First-principles data

| Formula | Case | Method | Remark | Zero phonon line (hole capture at charge 0) [eV] | Relaxation energy (hole capture at charge 0) [eV] | Mean phonon energy (hole capture at charge 0) [meV] | Lower bound on the Huang Rhys factor (hole capture at charge 0) | Classical barrier to nonradiative capture (hole capture at charge 0) [eV] | Emission peak if radiative (hole capture at charge 0) [eV] |
|---|---|---|---|---|---|---|---|---|---|
| tetragonal KHF2 | substitutional Ca impurity at the K site | r2SCAN with HSE06 band edges | further charges may be stable | 8.62 | 1.93 | 96 | 20.1 | 5.81 | 6.69 |